According to DFT (r2SCAN), YBi2SbO8 (space group Cmmm) has an Y 4d PDOS per atom integrated over occupied states of 1.1, an Y 4d-band center vs. E_F (occupied states) of -3.82 eV, a Bi 6s PDOS per atom integrated over occupied states of 1.5, a Bi 6s-band center vs. E_F (occupied states) of -9.05 eV, a Bi 6p PDOS per atom integrated over occupied states of 1.2 and a Bi 6p-band center vs. E_F (occupied states) of -5.11 eV.
At the DFT (r2SCAN) level, Ba3MgRuIrO9 (space group P-3m1) shows a Ba 5p PDOS per atom integrated over occupied states of 5.9, a VBM-referenced center of mass of the occupied Ba 5p partial DOS of -11.98 eV, a Ru 4d PDOS per atom integrated over occupied states of 5.6, a VBM-referenced center of mass of the occupied Ru 4d partial DOS of -4.92 eV, an Ir 5d PDOS per atom integrated over occupied states of 6.4 and a VBM-referenced center of mass of the occupied Ir 5d partial DOS of -4.66 eV.
At the DFT (r2SCAN) level, RbCaP3O9 (space group P-6c2) shows a Rb 4p PDOS per atom integrated over occupied states of 6.0, a VBM-referenced center of mass of the occupied Rb 4p partial DOS of -8.11 eV, a P 3p PDOS per atom integrated over occupied states of 1.1, a VBM-referenced center of mass of the occupied P 3p partial DOS of -5.65 eV, an O 2p PDOS per atom integrated over occupied states of 5.1 and a VBM-referenced center of mass of the occupied O 2p partial DOS of -2.82 eV.
According to DFT (r2SCAN), NdIr5 (space group P6/mmm) has a Nd 5d PDOS per atom integrated over occupied states of 2.2, a Nd 5d-band center vs. E_F (occupied states) of -2.88 eV, an Ir 5d PDOS per atom integrated over occupied states of 7.9 and an Ir 5d-band center vs. E_F (occupied states) of -3.06 eV.
At the DFT (r2SCAN) level, Bi(CO3)F (space group P-62m) shows a Bi 6s PDOS per atom integrated over occupied states of 1.9, a VBM-referenced center of mass of the occupied Bi 6s partial DOS of -8.43 eV, a Bi 6p PDOS per atom integrated over occupied states of 1.1, a VBM-referenced center of mass of the occupied Bi 6p partial DOS of -4.82 eV, a C 2p PDOS per atom integrated over occupied states of 1.4 and a VBM-referenced center of mass of the occupied C 2p partial DOS of -5.98 eV.
At the r2SCAN+rVV10 level, C16H18Br2N2NiO2S4 (space group P-1) shows a C 2p PDOS per atom integrated over occupied states of 2.5, a VBM-referenced center of mass of the occupied C 2p partial DOS of -6.11 eV, an O 2p PDOS per atom integrated over occupied states of 3.9, a VBM-referenced center of mass of the occupied O 2p partial DOS of -5.96 eV, a S 3p PDOS per atom integrated over occupied states of 4.3 and a VBM-referenced center of mass of the occupied S 3p partial DOS of -2.89 eV.
At the r2SCAN+U+rVV10 level, (NH4)3Fe(PO3F)2F2 (space group P2_1/m) shows a P 3p PDOS per atom integrated over occupied states of 1.1, a VBM-referenced center of mass of the occupied P 3p partial DOS of -4.83 eV, an O 2p PDOS per atom integrated over occupied states of 5.1, a VBM-referenced center of mass of the occupied O 2p partial DOS of -2.46 eV, a F 2p PDOS per atom integrated over occupied states of 5.6 and a VBM-referenced center of mass of the occupied F 2p partial DOS of -3.69 eV.
At the DFT (r2SCAN) level, YPdZnGa2 (space group I-4m2) shows an Y 4d PDOS per atom integrated over occupied states of 2.0, an Y 4d-band center vs. E_F (occupied states) of -2.18 eV, a Pd 4d PDOS per atom integrated over occupied states of 9.3, a Pd 4d-band center vs. E_F (occupied states) of -3.32 eV, a Zn 3d PDOS per atom integrated over occupied states of 9.9 and a Zn 3d-band center vs. E_F (occupied states) of -7.50 eV.
At the DFT (r2SCAN) level, Gd3Si6N11 (space group P4bm) shows a N 2p PDOS per atom integrated over occupied states of 4.5 and a VBM-referenced center of mass of the occupied N 2p partial DOS of -3.22 eV.
According to DFT (r2SCAN), TlC3H2Se (space group P-1) has a Se 4p PDOS per atom integrated over occupied states of 4.3 and a VBM-referenced center of mass of the occupied Se 4p partial DOS of -2.25 eV.
At the r2SCAN+rVV10 level, C22H32F12N8P2Pd (space group P-1) shows a C 2p PDOS per atom integrated over occupied states of 2.9, a VBM-referenced center of mass of the occupied C 2p partial DOS of -5.00 eV, a P 3p PDOS per atom integrated over occupied states of 0.8, a VBM-referenced center of mass of the occupied P 3p partial DOS of -7.98 eV, a F 2p PDOS per atom integrated over occupied states of 5.6 and a VBM-referenced center of mass of the occupied F 2p partial DOS of -4.87 eV.
According to DFT (r2SCAN), Tb2Sn2O7 (space group Fd-3m) has an O 2p PDOS per atom integrated over occupied states of 5.0 and a VBM-referenced center of mass of the occupied O 2p partial DOS of -2.05 eV.
At the DFT (r2SCAN) level, Mg5AgIn6 (space group Immm) shows an Ag 4d PDOS per atom integrated over occupied states of 9.8, an Ag 4d-band center vs. E_F (occupied states) of -5.16 eV, an In 5s PDOS per atom integrated over occupied states of 1.4, an In 5s-band center vs. E_F (occupied states) of -5.45 eV, an In 5p PDOS per atom integrated over occupied states of 2.7 and an In 5p-band center vs. E_F (occupied states) of -3.12 eV.
According to r2SCAN+rVV10, GaBr2F (space group Pnna) has a F 2p PDOS per atom integrated over occupied states of 5.5 and a VBM-referenced center of mass of the occupied F 2p partial DOS of -4.99 eV.
According to DFT (r2SCAN), Ba2AuIn3Ga4 (space group P-4m2) has a Ba 5p PDOS per atom integrated over occupied states of 5.9, a Ba 5p-band center vs. E_F (occupied states) of -13.78 eV, an Au 5d PDOS per atom integrated over occupied states of 9.7, an Au 5d-band center vs. E_F (occupied states) of -4.49 eV, an In 5s PDOS per atom integrated over occupied states of 1.1 and an In 5s-band center vs. E_F (occupied states) of -5.88 eV.
At the DFT (r2SCAN) level, BaAgAu4 (space group F-43m) shows a Ba 5p PDOS per atom integrated over occupied states of 6.0, a Ba 5p-band center vs. E_F (occupied states) of -13.65 eV, an Ag 4d PDOS per atom integrated over occupied states of 9.9, an Ag 4d-band center vs. E_F (occupied states) of -4.57 eV, an Au 5d PDOS per atom integrated over occupied states of 9.8 and an Au 5d-band center vs. E_F (occupied states) of -4.75 eV.
At the DFT (r2SCAN) level, NaLiPtF6 (space group P-31c) shows a Pt 5d PDOS per atom integrated over occupied states of 7.4, a VBM-referenced center of mass of the occupied Pt 5d partial DOS of -3.14 eV, a F 2p PDOS per atom integrated over occupied states of 5.6 and a VBM-referenced center of mass of the occupied F 2p partial DOS of -3.33 eV.
According to DFT (r2SCAN), K2Hg2TeO6 (space group C2/m) has a K 3p PDOS per atom integrated over occupied states of 6.0, a VBM-referenced center of mass of the occupied K 3p partial DOS of -12.59 eV, a Hg 5d PDOS per atom integrated over occupied states of 9.9, a VBM-referenced center of mass of the occupied Hg 5d partial DOS of -5.46 eV, a Te 5s PDOS per atom integrated over occupied states of 0.7 and a VBM-referenced center of mass of the occupied Te 5s partial DOS of -9.53 eV.
According to DFT (r2SCAN), K2Ga4O7 (space group P-31m) has an O 2p PDOS per atom integrated over occupied states of 5.0 and a VBM-referenced center of mass of the occupied O 2p partial DOS of -1.74 eV.
According to DFT (r2SCAN), Y2Pd5Ga5 (space group Pmmm) has an Y 4d PDOS per atom integrated over occupied states of 1.9, an Y 4d-band center vs. E_F (occupied states) of -2.40 eV, a Pd 4d PDOS per atom integrated over occupied states of 9.3, a Pd 4d-band center vs. E_F (occupied states) of -3.43 eV, a Ga 4s PDOS per atom integrated over occupied states of 1.0 and a Ga 4s-band center vs. E_F (occupied states) of -7.09 eV.
According to r2SCAN+rVV10, C4H6Cl2CuN2O2 (space group Pc) has a Cu 3d PDOS per atom integrated over occupied states of 9.3, a VBM-referenced center of mass of the occupied Cu 3d partial DOS of -2.10 eV, a C 2p PDOS per atom integrated over occupied states of 2.4, a VBM-referenced center of mass of the occupied C 2p partial DOS of -5.80 eV, an O 2p PDOS per atom integrated over occupied states of 4.8 and a VBM-referenced center of mass of the occupied O 2p partial DOS of -4.47 eV.
According to DFT (r2SCAN), Ag5In2F12 (space group C2/m) has an Ag 4d PDOS per atom integrated over occupied states of 9.8, a VBM-referenced center of mass of the occupied Ag 4d partial DOS of -1.46 eV, an In 5s PDOS per atom integrated over occupied states of 0.4, a VBM-referenced center of mass of the occupied In 5s partial DOS of -6.39 eV, an In 5p PDOS per atom integrated over occupied states of 0.5 and a VBM-referenced center of mass of the occupied In 5p partial DOS of -4.83 eV.
According to r2SCAN+U, La2NiRuO6 (space group P2_1/c) has a Ru 4d PDOS per atom integrated over occupied states of 5.9, a VBM-referenced center of mass of the occupied Ru 4d partial DOS of -4.00 eV, an O 2p PDOS per atom integrated over occupied states of 4.9 and a VBM-referenced center of mass of the occupied O 2p partial DOS of -4.07 eV.
According to DFT (r2SCAN), CeThN2Te (space group I4mm) has a Ce 5d PDOS per atom integrated over occupied states of 1.9, a VBM-referenced center of mass of the occupied Ce 5d partial DOS of -2.95 eV, a Ce 4f PDOS per atom integrated over occupied states of 1.0, a VBM-referenced center of mass of the occupied Ce 4f partial DOS of -1.40 eV, a Th 6d PDOS per atom integrated over occupied states of 2.0 and a VBM-referenced center of mass of the occupied Th 6d partial DOS of -3.15 eV.
At the DFT (r2SCAN) level, ScNbGe (space group P4/nmm) shows a Ge 4p PDOS per atom integrated over occupied states of 3.2 and a Ge 4p-band center vs. E_F (occupied states) of -2.77 eV.
At the r2SCAN+rVV10 level, Sr3Cu (space group P63/mcm) shows a Cu 3d PDOS per atom integrated over occupied states of 9.9 and a Cu 3d-band center vs. E_F (occupied states) of -3.10 eV.
According to DFT (r2SCAN), K2ThSi3O9 (space group P6_3/m) has a K 3p PDOS per atom integrated over occupied states of 6.0, a VBM-referenced center of mass of the occupied K 3p partial DOS of -11.61 eV, a Th 6d PDOS per atom integrated over occupied states of 1.4, a VBM-referenced center of mass of the occupied Th 6d partial DOS of -2.76 eV, a Th 5f PDOS per atom integrated over occupied states of 0.6 and a VBM-referenced center of mass of the occupied Th 5f partial DOS of -1.60 eV.
According to r2SCAN+rVV10, K6H2I3Cl (space group C2/m) has a K 3p PDOS per atom integrated over occupied states of 6.0, a VBM-referenced center of mass of the occupied K 3p partial DOS of -12.97 eV, a H 1s PDOS per atom integrated over occupied states of 1.6, a VBM-referenced center of mass of the occupied H 1s partial DOS of -0.14 eV, an I 5p PDOS per atom integrated over occupied states of 5.7 and a VBM-referenced center of mass of the occupied I 5p partial DOS of -1.24 eV.
At the DFT (r2SCAN) level, BaAg2Sn2 (space group I4/mmm) shows a Sn 5p PDOS per atom integrated over occupied states of 3.0 and a Sn 5p-band center vs. E_F (occupied states) of -2.49 eV.
According to DFT (r2SCAN), La2NiAl6Si4 (space group R-3m) has a La 5d PDOS per atom integrated over occupied states of 2.2, a La 5d-band center vs. E_F (occupied states) of -2.71 eV, a La 4f PDOS per atom integrated over occupied states of 0.2, a La 4f-band center vs. E_F (occupied states) of -1.90 eV, a Ni 3d PDOS per atom integrated over occupied states of 8.9 and a Ni 3d-band center vs. E_F (occupied states) of -2.38 eV.
At the DFT (r2SCAN) level, CrCo2Os (space group Cmcm) shows a Cr 3d PDOS per atom integrated over occupied states of 5.0, a Cr 3d-band center vs. E_F (occupied states) of -2.51 eV, a Co 3d PDOS per atom integrated over occupied states of 7.8, a Co 3d-band center vs. E_F (occupied states) of -2.45 eV, an Os 5d PDOS per atom integrated over occupied states of 7.0 and an Os 5d-band center vs. E_F (occupied states) of -3.42 eV.
According to DFT (r2SCAN), Sr2Rh3Ir (space group R-3m) has a Rh 4d PDOS per atom integrated over occupied states of 8.5, a Rh 4d-band center vs. E_F (occupied states) of -1.99 eV, an Ir 5d PDOS per atom integrated over occupied states of 8.1 and an Ir 5d-band center vs. E_F (occupied states) of -2.33 eV.